With LDA, we obtain for SrNiSO6 in P312 a direction-averaged hole mass m$_h$ (harmonic mean) of 2.373 m_0, a Voigt–Reuss–Hill shear modulus of 68.07 GPa, an isotropic Young's modulus in the Voigt–Reuss–Hill (VRH) scheme of 176.1 GPa, a C11 of 292.9 GPa and a C12 of 117.4 GPa.

Calculations on BiSbS$_2$Br$_2$ in P$\bar{1}$, triclinic with LAK yield a direction-averaged hole mass m$_h$ (harmonic mean) of 1.247 m_0.

With PBEsol, we obtain for Tl$_2$ZnSiP$_4$ in I$\bar{4}$2m, tetragonal a direction-averaged hole mass m$_h$ (harmonic mean) of 0.103 m_0, a Voigt–Reuss–Hill shear modulus of 35.87 GPa, an isotropic Young's modulus in the Voigt–Reuss–Hill (VRH) scheme of 91.97 GPa, a C11 of 102.7 GPa and a C12 of 52.84 GPa.

Calculations on SnCdNa$_2$Br$_6$ in R3, rhombohedral with r2SCAN yield a direction-averaged hole mass m$_h$ (harmonic mean) of 1.361 m_0, a Voigt–Reuss–Hill shear modulus of 8.59 GPa, an isotropic Young's modulus in the Voigt–Reuss–Hill (VRH) scheme of 23.08 GPa, a C11 of 34.37 GPa and a C12 of 18.08 GPa.

Calculations on AlInCu$_2$Se$_4$ in I$\bar{4}$2m, tetragonal with TASK yield a direction-averaged hole mass m$_h$ (harmonic mean) of 0.380 m_0.

With r2SCAN, we obtain for Ni$_2$Ti$_2$GeSi in R3m, rhombohedral a direction-averaged hole mass m$_h$ (harmonic mean) of 0.933 m_0.

Calculations on Pb$_2$CaBr$_6$ in R$\bar{3}$m, rhombohedral with rVV10 yield a direction-averaged hole mass m$_h$ (harmonic mean) of 0.805 m_0, a Voigt–Reuss–Hill shear modulus of 8.16 GPa, an isotropic Young's modulus in the Voigt–Reuss–Hill (VRH) scheme of 21.35 GPa, a C11 of 34.83 GPa and a C12 of 12.85 GPa.

Calculations on Mg$_4$Ca$_2$Te$_5$S in C2/m, monoclinic with r2SCAN yield a direction-averaged hole mass m$_h$ (harmonic mean) of 0.383 m_0, a Voigt–Reuss–Hill shear modulus of 28.45 GPa, an isotropic Young's modulus in the Voigt–Reuss–Hill (VRH) scheme of 71.36 GPa, a max. Γ phonon freq. (computed cell) of 289.3 cm-1, an excess enthalpy over a mechanical mixture of P$\bar{3}$m1 CaMg$_2$S$_3$ and P$\bar{3}$m1 CaMg$_2$Te$_3$ of 54.18 meV/atom and a Poisson's ratio (Hill) of 0.254.

Calculations on Cs$_2$KBP$_2$ in I4/mmm, tetragonal with PBEsol yield a direction-averaged hole mass m$_h$ (harmonic mean) of 0.814 m_0.

With r2SCAN, we obtain for NaO$_3$At in R3c, rhombohedral a direction-averaged hole mass m$_h$ (harmonic mean) of 0.252 m_0 and a max. Γ phonon freq. (computed cell) of 709.0 cm-1.

With LDA, we obtain for InB$_4$N$_5$ in Imm2, orthorhombic a direction-averaged hole mass m$_h$ (harmonic mean) of 0.994 m_0.

Calculations on SnGeSeTe in R3m, rhombohedral with WC yield a direction-averaged hole mass m$_h$ (harmonic mean) of 0.214 m_0.